## intermediate in the aqueous cleavage of the Si-Si bond of Si(OH)3-SiH3 (a cluster model of silicon) by HF, 1 further explicit water, etchant at 1 mol/L, associative path; at this point: adduct
ωB97M-V/SMD//B3LYP-D4 results
Si-Si Wiberg bond order (bond to the leaving group): 0.89
intrinsic atomic orbital charge on the central Si: 1.57 e
intrinsic atomic orbital charge on the leaving Si: 0.29 e
Si-F Wiberg bond order (new bond): 0.52